Calculated properties

When EtSH adsorbed on fluorinated hexagonal La2O3(0001), with 15.0 F per nm² (coverage 0.83 per nm², intact) is calculated with r²SCAN+rVV10 (remark: one of several forms of this termination; the surface is metastable, as it has a lower form), the net atoms-in-molecules (Bader) charge on the adsorbate is 0.08 e and the adsorption-induced vacuum level shift is -0.53 eV.

When Ti(CH3CH(CH3)O)4 adsorbed on Si-terminated C54-TiSi2(111) precovered with 4.4 I per nm² (1.82 nm² cell) is calculated with rev-vdW-DF2, the net QTAIM charge on the adsorbate is -0.07 e, the work function change upon adsorption, ΔΦ is -0.18 eV and the highest harmonic vibrational frequency of the adsorbate is 3022 1/cm.

When COOH adsorbed on Ru(10-15) precovered with 0.6 cymene per nm² (1.69 nm² cell, cymene: p-cymene) is calculated with rev-vdW-DF2 (remark: the search may have missed a lower arrangement of the layer), the net QTAIM charge on the adsorbate is -0.49 e, the work function change upon adsorption, ΔΦ is 0.24 eV and the highest harmonic vibrational frequency of the adsorbate is 3389 1/cm.

We ran rev-vdW-DF2 on SiH(CH3)3 adsorbed on Mo(110) precovered with 10.7 F per nm² (1.12 nm² cell) (remark: the layer rearranges into a higher form than its reference, and a lower one may exist; the layer has a lower arrangement that the search missed) and found that its net QTAIM charge on the adsorbate is 0.17 e, its work function change upon adsorption, ΔΦ is -0.54 eV and its highest harmonic vibrational frequency of the adsorbate is 3053 1/cm.

We ran r²SCAN+rVV10 on H2/Al(111), clean surface (coverage 0.91 per nm², intact) (remark: some Bader basins are ill defined) and found that its net atoms-in-molecules (Bader) charge on the adsorbate is -0.01 e.

When HNMe2 adsorbed on bare GaP(110) (coverage 0.80 per nm², intact) is calculated with r²SCAN+rVV10, the net atoms-in-molecules (Bader) charge on the adsorbate is 0.11 e and the adsorption-induced vacuum level shift is -0.81 eV.

When MeOH adsorbed on fluorinated MgO(111), with 13.1 bridging F per nm² (coverage 1.09 per nm², intact) is calculated with r²SCAN+rVV10, the net atoms-in-molecules (Bader) charge on the adsorbate is 0.01 e and the adsorption-induced vacuum level shift is -0.42 eV.

When atomic O adsorbed on Si-terminated Mo3Si(110) precovered with 11.8 O per nm² (1.35 nm² cell) is calculated with rev-vdW-DF2 (remark: the surface itself rearranges; the layer has a lower arrangement that the search missed), the net QTAIM charge on the adsorbate is -1.35 e, the work function change upon adsorption, ΔΦ is 0.17 eV and the highest harmonic vibrational frequency of the adsorbate is 782 1/cm.

We ran rev-vdW-DF2 on RhCl(CO)2 adsorbed on silicon-terminated RhSi(011) with the MnP structure (lattice axes b < a < c) and a precoverage of 12.6 H per nm² (1.58 nm² cell) (remark: the layer rearranges into a higher form than its reference, and a lower one may exist; it may split as it lands) and found that its net QTAIM charge on the adsorbate is -0.81 e, its work function change upon adsorption, ΔΦ is -0.03 eV and its highest harmonic vibrational frequency of the adsorbate is 2037 1/cm.